Calculated properties

| compound | space group | theory | result |
|---|---|---|---|
| La3Ni2Ga7 | R-3m | DFT (r2SCAN) | electrons per atom (filled shells, Ga 4s) 1.1; band centre from the Fermi level (filled shells, Ga 4s) -6.35 eV; electrons per atom (filled shells, Ga 4p) 2.1; band centre from the Fermi level (filled shells, Ga 4p) -3.08 eV |
| Pt5SiAs | P4/mmm | DFT (r2SCAN) | electrons per atom (filled shells, Pt 5d) 9.0; band centre from the Fermi level (filled shells, Pt 5d) -3.61 eV; electrons per atom (filled shells, Si 3p) 2.8; band centre from the Fermi level (filled shells, Si 3p) -5.50 eV; electrons per atom (filled shells, As 4s) 1.9; band centre from the Fermi level (filled shells, As 4s) -11.30 eV |
| VW2Al | P42/mmc, #131 | DFT (r2SCAN) | unscreened plasma energy of free electrons 2.47 eV; least unscreened plasma energy over polarisations 2.22 eV; lowest plasmon 21.63 eV; sunlight absorbed by an opaque piece 39 %; daylight through a 10 nm film 15 %; width of hyperbolic range 0.00 eV |
| Cr2S2IBr | Pmm2 | r²SCAN+rVV10 | hole mass within layers 0.97 m_e; hole density of states mass 1.2 m_e; effective density of valence states at 300 K 3.2e+19 per cm³; distance to the next valence band of its spin 0.06 eV; distance to the valence top of the other spin 0.15 eV |
| TaO(PO4) | P4/n | DFT (r2SCAN) | field gradient Vzz (Ta) -10.8 ×10²¹ V/m²; field gradient's asymmetry (Ta) 0.00; quadrupole coupling size (Ta) 824 MHz; highest NQR line (Ta) 177 MHz; field gradient Vzz (P) 1.61 ×10²¹ V/m²; field gradient's asymmetry (P) 0.00 |
| Y5HfZn6 | Immm, #71 | DFT (r2SCAN) | mean Bader basin volume (Y) 17.4 Å³; mean Bader basin volume (Hf) 18.8 Å³; mean Bader basin volume (Zn) 25.6 Å³ |
| MnPd2Zn | P4/mmm, #123 | DFT (r2SCAN) | formation energy -0.5 eV/atom |
| LaPd4Bi4 | I4/m, #87 | r²SCAN+rVV10 | quadrupole coupling size (Pd) 89.1 MHz; highest NQR line (Pd) 26.7 MHz; field gradient Vzz (Bi) -45.3 ×10²¹ V/m²; field gradient's asymmetry (Bi) 0.11; quadrupole coupling size (Bi) 462 MHz; highest NQR line (Bi) 76.9 MHz |
| RbGe | I41/acd, #142 | hybrid DFT (HSE06) | theoretical least direct gap 1.76 eV; theoretical band gap with spin-orbit coupling 1.48 eV |
| Tl3Cu3Ta2S8 | C2 | r²SCAN+rVV10 | hole mass (along b) 0.97 m_e; hole mass (at 19° from the normal to the bc plane) 3.2 m_e; hole mass (at 19° from c) 4.2 m_e |
| TiTaNbMo | Imm2, #44 | DFT (r2SCAN) | unscreened plasma energy of free electrons 5.39 eV; least unscreened plasma energy over polarisations 4.29 eV; lowest plasmon 14.18 eV; plasmonic quality −ε1/ε2 at 633 nm 0.18; sunlight absorbed by an opaque piece 35 %; daylight through a 10 nm film 22 % |
| CrFe2Pt | I4/mmm, #139 | DFT (r2SCAN) | electrons per atom (filled shells, Cr 3d) 5.0; band centre from the Fermi level (filled shells, Cr 3d) -2.51 eV; electrons per atom (filled shells, Fe 3d) 6.6; band centre from the Fermi level (filled shells, Fe 3d) -3.06 eV; electrons per atom (filled shells, Pt 5d) 9.0; band centre from the Fermi level (filled shells, Pt 5d) -4.17 eV |